Computed values

We ran r²SCAN+rVV10 on the reaction Hf(NMe2)4 → C8H23HfN4* + H* (by C-H scission; Hf(NMe2)4 = tetrakis(dimethylamido)hafnium) on amorphous RuO2 film on Ru(0001) bearing 3.8 OH/nm² (model of the native oxide on Ru) (cell footprint 1.57 nm²) (remark: this method missed its lab check on barriers; a structure isn't fully relaxed; includes a change of the surface's moments; includes a rearrangement of the surface; one patch of a glass that a learned potential made) and found that its E_TS − E_IS, with the adsorbed state as initial state (IS) is 1.02 eV.
We ran r2SCAN meta-GGA on an O atom (bonded to 1 In, 1 Ga and 2 Zn; 3.04 Å from the defect) at interstitial H (charge -1; as a hydroxyl; nearest metals Ga at 2.3 Å, Ga at 2.5 Å, Zn at 2.8 Å, In at 2.9 Å and In at 3.0 Å) in glassy InGaZnO4 (remark: such values missed their lab check; a learned potential made the glass; it may ionize in a larger cell; metals trap two of the electrons, and in HSE06 such forms are almost never as stable as charge +1; includes a lasting rearrangement of the glass) and found that its ¹⁷O quadrupole coupling constant (C_Q) is 3.98 MHz and its EFG tensor asymmetry is 0.18.
We ran DD-RSH-CAM on Li_{i} in baddeleyite-type hafnium oxide (remark: a lower state may be missing; the carriers may be the host's own; a further charge may be stable; this method missed its lab check) and found that its most positive thermodynamically stable charge state is 1 e and its lower limit of the stable charge states is 0.00 e.
When ruthenium-electrode stack, Ru(0001)/a-Al2O3/Ru(0001), with one oxygen vacancy (d = 2.1 Å from the electrode's outermost plane, interface 1, 2 Al + 1 Ru coordination, 10.5×10¹³ cm^-2) is calculated with HSE06 hybrid DFT (remark: one site in one model; run without spin; only its sign was checked against measurements), the ΔΦ_e, positive for increasing effective work function is -0.51 eV.
When an In atom (with a share of the trapped electrons; neighbours O at 2.05, 2.12 and 2.16 Å; nearest metal Ga at 2.69 Å; 1.92 Å from the defect) at an O vacancy (charge 0; the missing O was bonded to 1 In, 1 Ga and 1 Zn; nearest metals Ga at 1.5 Å, In at 1.9 Å, Zn at 2.5 Å, Ga at 3.4 Å and Zn at 3.5 Å) in amorphous In-Ga-Zn oxide (In:Ga:Zn = 2:1:1) is calculated with r2SCAN meta-GGA (remark: a learned potential made the glass), the increase in s-electron count within the atomic sphere relative to the same atom without the defect is 0.08.
We ran scalar-relativistic CCSD(T) on the isolated neutral Ge–Y diatomic system (lowest electronic state found, relative to the separated-atom limit) (remark: not checked against measurements; less sure, as one determinant describes the pair poorly) and found that its V(r = 1.6 Å) is 12.05 eV.
When the gas-phase dissociation Ni(CO)2(SMe2) → Ni(CO)2 + Me2S is calculated with PBE0-D3(BJ)//ωB97X-D3(BJ) (remark: not checked against measurements), the bond dissociation energy at 0 K is 1.17 eV.
When an isolated pair of neutral Ca and Nb atoms (lowest electronic state found, relative to the separate atoms) is calculated with scalar-relativistic LDA (remark: not checked against measurements), the V(r = 0.6 Å) is 835.0 eV, the V(r = 0.7 Å) is 507.3 eV, the V(r = 0.8 Å) is 311.1 eV, the V(r = 0.9 Å) is 190.5 eV, the V(r = 1 Å) is 120.9 eV and the V(r = 1.1 Å) is 77.91 eV.
When the reaction 7 CoSi(s) + Co(iPr-dad)2(g) → 4 Co2Si(s) + Si3N4(s) + 8 C(s) + 8 CH4(g) (iPr-dad: 1,4-diisopropyl-1,4-diazabutadiene) is calculated with optB88-vdW//rev-vdW-DF2 (remark: this method missed its lab check, putting depositions too far uphill), the reaction energy (electronic) is -11.07 eV, the reaction free energy at 200 °C with each gas at 1 bar is -15.79 eV, the reaction free energy at 300 °C with each gas at 1 bar is -16.63 eV and the reaction free energy at 400 °C with each gas at 1 bar is -17.46 eV.
When tricarbonyl(cycloheptatriene)molybdenum adsorbed on a full inhibitor layer of bis(dimethylamino)dimethylsilane (bound by SiMe2(NMe2)2 + H* → SiC4H12N* + C2H7N; 2.1 per nm²), less one molecule per cell, on amorphous SiO2 with 4.1 OH per nm² (1.45 nm² cell) is calculated with transition-state theory on ωB97M-V//r²SCAN+rVV10 (remark: not checked against measurements; one patch of a glass that a learned potential made; the reference layer relaxed to a lower form; the slab has a lower form; with estimated vibrations), the molecular desorption activation energy from the local Arrhenius slope at 250 °C is 0.78 eV, the log10 of the molecular desorption rate constant in s⁻¹ at 150 °C is 8.7, the log10 of the molecular desorption rate constant in s⁻¹ at 250 °C is 10.5 and the log10 of the molecular desorption rate constant in s⁻¹ at 350 °C is 11.7.
We ran r²SCAN+rVV10//rev-vdW-DF2 on O2(ads) → 2 O(ads) on acac-covered Ru(0001) (2.5 ligands nm⁻²) (1.59 nm² cell, acac: acetylacetonate) (remark: the same calculation in rev-vdW-DF2 missed its lab check on clean surfaces' barriers; an adsorbed state may be short-lived; the barrier may be far too high, as the top wasn't joined to the reactant; no saddle, as the path falls straight to the products) and found that its proposed-path barrier height above the adsorbed initial state is 0.37 eV.
We ran HSE06 on r²SCAN+rVV10 geometries on a free-standing (100) film of 6 cation layers cut from monoclinic (P21/c) Hf0.5Zr0.5O2 (Hf and Zr in alternate planes, 1×2 cell, bare) (remark: not checked against measurements; the k-mesh can miss a band edge) and found that its EA (bulk band edge, mean of both faces) is 3.22 eV.
We ran binary-encounter-Bethe (BEB) theory on Hartree-Fock orbitals with an ωB97M-V threshold on gaseous Mo(MeCp)(CO)(NO) (name: carbonyl(methylcyclopentadienyl)(nitrosyl)molybdenum) (remark: not checked against measurements; its ionization threshold is unsure; Hartree-Fock's electronic state may differ from DFT's) and found that its total EI cross section (50 eV) is 22.0 Å², its total EI cross section (70 eV) is 23.7 Å², its total EI cross section (100 eV) is 23.4 Å², its total EI cross section (200 eV) is 19.0 Å², its total EI cross section (500 eV) is 11.4 Å² and its total EI cross section (1000 eV) is 6.97 Å².
When rock salt Ga0.75Sc0.25N with In on 8.33% of the cation sites (stress-free, one quasi-random Ga32Sc12In4N48 cell) is calculated with r²SCAN+rVV10, the effective coordination number of nitrogen is 5.9 and the mean bond distance of N to its bonded neighbours is 2.156 angstrom.
We ran r²SCAN+rVV10 on w-ZnO with 4.17% Sc and 2.08% compensating vacancies on the cation sublattice (zero stress, single Zn45Sc2O48 SQS, homogeneous polarization switching via the nonpolar h-BN-like phase) (remark: this method missed its lab check; real films switch at far lower fields) and found that its homogeneous-switching coercive field from the path's steepest slope, forward is 13.0 MV/cm and its ideal coercive field from the steepest point of the switching energy profile, backward is 13.5 MV/cm.
When a random distribution of Cu on the Al sublattice of CuAl (C2/m) (concentration 24% on the aluminum sublattice, 12.0 per 100 sites overall, frozen ions, orientationally averaged) is calculated with PBEsol + Kubo-Greenwood (remark: not checked against measurements; a cell changed shape, which a film might not allow), the residual resistivity ρ_0 is 21.4 micro-ohm cm and the specific residual resistivity of the defects ρ_0/c is 1.8 μΩ cm per % of sites.
We ran scalar-relativistic MP2 on an isolated pair of neutral Cr and Sn atoms (lowest electronic state found, relative to the separate atoms) (remark: not checked against measurements; less sure, as one determinant describes the pair poorly) and found that its V(r = 1.3 Å) is 47.18 eV.
We ran DD-PBE0 on HSE06 geometries on As_{O} in corundum (alumina) (charge 0, spin 1/2, about C2 symmetry, nucleus: Al with 6 O at 1.86 to 1.97 Å, 4.72 Å from the atom with the most spin, mean of 2 alike) (remark: the isotropic part lacks core polarization) and found that its isotropic component of the aluminum-27 hyperfine interaction is 12.2 MHz and its ²⁷Al anisotropic hyperfine constant b (A∥ = a + 2b) is 1.35 MHz.
We ran HSE06 on r²SCAN geometries on an O atom (of a hydroxyl; neighbours Ga at 1.91 Å (which has 4 O), Zn at 2.02 Å (4 O), Zn at 2.21 Å (4 O); H at 1.015 Å; 1.01 Å from the defect) at interstitial H (charge -1; as a hydroxyl; nearest metals Zn at 2.2 Å, Ga at 2.3 Å, Zn at 2.5 Å, Zn at 2.6 Å and Zn at 2.7 Å) in amorphous Ga-Zn oxide (Ga:Zn = 1:5) (remark: such values missed their lab check; a learned potential made the glass; metals trap two of the electrons, and in HSE06 such forms are almost never as stable as charge +1; includes a lasting rearrangement of the glass; the sign means little, as η is near 1) and found that its ¹⁷O quadrupole coupling constant (C_Q) is 4.73 MHz and its EFG tensor asymmetry is 0.87.
When the aqueous [Al(C3H7NO2)(OH)(H2O)4]²⁺ ion (octahedral, singlet, ligand bound by 1 carboxyl O, protonated at amine N; ligand, in any protonation state: β-alaninate) is calculated with B3LYP-D4/C-PCM with no outer waters, the bond distance between the aluminum centre and the carboxyl O donor atom is 1.864 angstrom, the d(Al–OH) is 1.803 angstrom, the min. Al–water bond length is 1.943 angstrom and the maximum Al–O distance to coordinated water is 1.978 angstrom.
When an O atom (bonded to 2 In and 1 Ga; 3.74 Å from the defect) at interstitial H (charge -1; as H on metal; nearest metals In at 1.9 Å, In at 1.9 Å, Zn at 3.0 Å, Ga at 3.3 Å and In at 3.4 Å) in a-InGaZnO (In:Ga:Zn = 2:2:1) is calculated with LAK on r²SCAN geometries (remark: such values missed their lab check; a learned potential made the glass; usually not the lowest form at this charge), the ¹⁷O quadrupole coupling constant (C_Q) is 3.68 MHz.
We ran r2SCAN meta-GGA on interstitial Cl in amorphous Ga-Zn oxide (Ga:Zn = 5:1) (at a site where it rests at charge -1 as a chloride ion, with Cl bonded to Ga at 2.34 Å, Ga at 2.42 Å, Fermi level at the conduction band minimum, against ½Cl2) (remark: a learned potential made the glass; not checked against measurements; one site in one model) and found that its formation energy at charge -1 is -1.10 eV.
We ran dielectric-dependent range-separated hybrid r²SCAN on a vacancy of Hf beside a vacancy of S in free-standing monolayer 1T-HfS2 (remark: such values missed their lab check) and found that its ε(2+/0) − E_v is 0.93 eV, its E_c − ε(2+/0) is 2.13 eV, its ε(+2/0) − E_vac is -6.57 eV, its ε(0/2-) − E_v is 1.99 eV, its E_c − ε(0/2-) is 1.06 eV and its ε(0/-2) − E_vac is -5.50 eV.
When the cleavage of the Si–N bond of the silicon nitride cluster model Si(NHSiH3)2(OH)-NHSiH3 by H3PO4 in aqueous solution (with 3 extra explicit water molecules and 1 M etchant, via an associative route) is calculated with LC-ωPBE-D3(BJ)/SMD//B3LYP-D4 (remark: this method missed its lab check; the vibrations don't confirm a saddle), the Gibbs free energy of the first transition state (Si-O bond formation) relative to the separated reactants at 25 °C is 42.0 kJ/mol.
We ran r²SCAN-D4//ωB97X-D3(BJ) on the gas-phase dissociative electron attachment e⁻ + SeH(vinyl) → SeH + C2H3⁻ (remark: not checked against measurements) and found that its 0 K thermochemical limit for the reaction is 2.51 eV.
We ran optB88-vdW//rev-vdW-DF2 on the dissociation of adsorbed MoF5 into adsorbed MoF4 and F on B-precovered Mo(110) (23.2 B atoms per nm²) (1.12 nm² of surface per periodic cell) (remark: the same calculation in rev-vdW-DF2 missed its lab check on clean surfaces' barriers; the saddle has no imaginary mode on a rigid slab) and found that its TS energy vs. gas-phase reactant is -2.12 eV and its change in apparent activation energy relative to the clean surface, both measured from the gas phase is 1.87 eV.
When the isolated neutral N–W diatomic system (lowest electronic state found, relative to the separated-atom limit) is calculated with scalar-relativistic MP2 (remark: not checked against measurements; lacks spin-orbit coupling, which matters here), the V(r = 1.4 Å) is -3.793 eV and the V(r = 1.5 Å) is -5.868 eV.
We ran r²SCAN+rVV10 on Ba-doped polar orthorhombic HfO2 (Pca2₁) with Ba on 9.38% of cation sites and charge-compensating vacancies on 4.69% of O sites (zero stress, one Hf29Ba3O61 SQS supercell, best unconstrained minimum-energy path found for switching 32 f.u.) (remark: a more distorted form of the stress-free polar phase is lower) and found that its V_TS per cation is 34.30 Å³ and its calculated VBM–CBM gap (at the transition state) is 3.70 eV.
When trichloro(cyclopentadienyl)hafnium adsorbed on a full inhibitor layer of acetylacetone (enol) (bound by Hacac + NH2* → C5H7O2* + NH3; 3.4 per nm²) on amorphous Si3N4 with 4.3 NH2 and 4.3 NH per 100 Å² of surface (cell footprint 1.16 nm²) is calculated with transition-state theory on optB88-vdW//r²SCAN+rVV10 (remark: not checked against measurements; one patch of a glass that a learned potential made; the slab has a lower form; with estimated vibrations), the molecular desorption activation energy from the local Arrhenius slope at 250 °C is 1.20 eV, the log10 of the molecular desorption rate constant in s⁻¹ at 150 °C is 6.4, the log10 of the molecular desorption rate constant in s⁻¹ at 250 °C is 9.1 and the log10 of the molecular desorption rate constant in s⁻¹ at 350 °C is 11.0.
We ran r2SCAN meta-GGA on Y,Ga-codoped polar orthorhombic (Pca2_1) ZrO2 with Y on 6.25% and Ga on 6.25% of the cation sites and compensating vacancies on 3.12% of the O sites (zero stress, single Zr28Y2Ga2O62 SQS, homogeneous polarization switching via Pbcm, O ions crossing the cation planes) (remark: not checked against measurements) and found that its polarisation switching barrier is 148.9 meV per formula unit, its energy difference between the reversed and initial states at fixed dopant positions is 36.5 meV per formula unit and its spontaneous polarization P_s (half the switched charge along c) is 78.9 μC/cm2.
When TiCl4 adsorbed on graphite(0001) (molecularly adsorbed at 0.77 per nm²) is calculated with r²SCAN+rVV10 (remark: not checked against measurements), the binding energy to the surface (negative if bound) is -0.46 eV.
When C5H12NO2S⁺ in water (singlet, protonated at amine N and carboxyl O; ligand, in any protonation state: L-methioninate) is calculated with ωB97M-V/SMD//B3LYP-D4 with no outer waters, the HOMO energy is -8.982 eV, the energy of the lowest unoccupied molecular orbital (which may be diffuse) is 0.781 eV, the ΔE_solv (continuum model) is -290.4 kJ/mol and the magnitude of the dipole moment with the center of mass as origin is 8.43 D.